Simulation summary

According to GGA-PBEsol, potassium fluoroborate (I-42m) has an ε∞ of 1.74, a frequency of the lowest-lying optic mode at the zone centre of 63 cm^-1, a highest phonon frequency at Γ with the non-analytical term correction of 1116 cm^-1 and a dielectric factor 1/ε∞ − 1/ε0 in the Fröhlich coupling of 0.346.
According to HSE, α-boron trioxide has an ε∞ of 2.56, a frequency of the lowest-lying optic mode at the zone centre of 106 cm^-1 and a highest phonon frequency at Γ with the non-analytical term correction of 1608 cm^-1.
At the r²SCAN level, Li2O13Si6 (Ccc2) shows an ε∞ of 2.34.
At the r²SCAN level, MgNa2S4Si (Pc) shows an ε∞ of 3.54, a frequency of the lowest-lying optic mode at the zone centre of 67 cm^-1, a highest phonon frequency at Γ with the non-analytical term correction of 561 cm^-1 and a mean wavenumber of the polar vibrational modes of 212 cm^-1.
At the r²SCAN level, matlockite lead chlorofluoride shows an ε∞ of 4.29, a frequency of the lowest-lying optic mode at the zone centre of 43 cm^-1, a highest phonon frequency at Γ with the non-analytical term correction of 352 cm^-1 and a mean wavenumber of the polar vibrational modes of 71 cm^-1.
According to HSE, C2CsLuO6 (R-3m) has an ε∞ of 2.51, a frequency of the lowest-lying optic mode at the zone centre of 18 cm^-1 and a highest phonon frequency at Γ with the non-analytical term correction of 1615 cm^-1.
At the r²SCAN level, Al2SrTe4 (I422) shows an ε∞ of 6.60.
According to r²SCAN, As11P3Sr3 (P21) has an ε∞ of 9.99.
At the r²SCAN level, GeTe4Zr (Cmc21) shows an ε∞ of 13.50.
At the r²SCAN level, O6PdV2 (P-1) shows an ε∞ of 8.07, a lowest optical phonon frequency of 128 cm^-1, a highest phonon frequency at Γ with the non-analytical term correction of 902 cm^-1, a maximum refractive index n over all polarization directions of 3.08 and a maximum principal-axis Born charge Z* for V of 6.94 e.
At the r²SCAN level, MgZrRhTl (F-43m) shows an ε∞ of 22.70.
At the r²SCAN level, IrSiP (Pmn21) shows an ε∞ of 17.27, a frequency of the lowest-lying optic mode at the zone centre of 134 cm^-1 and a highest phonon frequency at Γ with the non-analytical term correction of 510 cm^-1.
According to r²SCAN, N3NaZr2 (C2/m) has an ε∞ of 8.97, a lowest optical phonon frequency of -129 cm^-1, a highest phonon frequency at Γ with the non-analytical term correction of 643 cm^-1, a maximum refractive index n over all polarization directions of 3.05 and a maximum principal-axis Born charge Z* for Zr of 9.91 e.
According to r²SCAN, strontium magnesium fluoride (Cmc21) has an ε∞ of 2.10, a frequency of the lowest-lying optic mode at the zone centre of 61 cm^-1, a highest phonon frequency at Γ with the non-analytical term correction of 574 cm^-1 and a mean wavenumber of the polar vibrational modes of 84 cm^-1.
At the r²SCAN level, As2O6Sr (P-31m) shows an ε∞ of 3.27, a frequency of the lowest-lying optic mode at the zone centre of 128 cm^-1 and a highest phonon frequency at Γ with the non-analytical term correction of 776 cm^-1.
At the r²SCAN level, CuHfSe3Tl (Cmcm) shows an ε∞ of 10.84.